First-principles data

r2SCAN shifted to the HSE06 gap gives olivine-type LiO4ScSi a long-wavelength refractive index of 1.74, a high-frequency relative permittivity of 3.03, a real part of the complex refractive index at 589 nm of 1.76, a long-wavelength refractive-index anisotropy of 0.033, a birefringence at 589 nm of 0.036 and an Abbe value of 56. r2SCAN+rVV10 shifted to the HSE06 gap gives C2H4N6O4 in P-1 a long-wavelength refractive index of 1.78, a high-frequency relative permittivity of 3.17, a real part of the complex refractive index at 589 nm of 1.84, a long-wavelength refractive-index anisotropy of 0.370, a birefringence at 589 nm of 0.425 and an Abbe value of 16. r2SCAN shifted to the HSE06 gap predicts that AsF6Na3 in P21/c, no. 14 has a long-wavelength refractive index of 1.55, a high-frequency relative permittivity of 2.39, a real part of the complex refractive index at 589 nm of 1.57, a long-wavelength refractive-index anisotropy of 0.006, a birefringence at 589 nm of 0.006 and an Abbe value of 35. r2SCAN+rVV10 shifted to the HSE06 gap gives C6H18Cl4N2Pd in P-1, no. 2 a long-wavelength refractive index of 1.83, a high-frequency relative permittivity of 3.34, a real part of the complex refractive index at 589 nm of 1.96, a long-wavelength refractive-index anisotropy of 0.134, a birefringence at 589 nm of 0.296 and an Abbe value of 4.6. r2SCAN+rVV10 shifted to the HSE06 gap predicts that C12H8Ag3N3O7 in P-1, no. 2 has a long-wavelength refractive index of 1.85, a high-frequency relative permittivity of 3.44, a real part of the complex refractive index at 589 nm of 1.91, a long-wavelength refractive-index anisotropy of 0.161, a birefringence at 589 nm of 0.174 and an Abbe value of 21. r2SCAN+rVV10 shifted to the HSE06 gap predicts that BaBr8CeNa2 in P2/m, no. 10 has a long-wavelength refractive index of 1.87, a high-frequency relative permittivity of 3.49, a real part of the complex refractive index at 589 nm of 1.95, a long-wavelength refractive-index anisotropy of 0.046, a birefringence at 589 nm of 0.157 and a direct absorption onset at α = 1 μm⁻¹ of 1.76 eV. r2SCAN shifted to the HSE06 gap predicts that Tl3DyAs2O6 in P-3m1 has a long-wavelength refractive index of 2.17, a high-frequency relative permittivity of 4.73, a real part of the complex refractive index at 589 nm of 2.27, a long-wavelength refractive-index anisotropy of 0.019, a birefringence at 589 nm of 0.042 and an Abbe value of 17. r2SCAN+rVV10 shifted to the HSE06 gap predicts that K5PtO2Te in P4/mmm has a long-wavelength refractive index of 1.85, a high-frequency relative permittivity of 3.43, a real part of the complex refractive index at 589 nm of 1.93, a long-wavelength refractive-index anisotropy of 0.138, a birefringence at 589 nm of 0.183 and a direct absorption onset at α = 1 μm⁻¹ of 2.71 eV.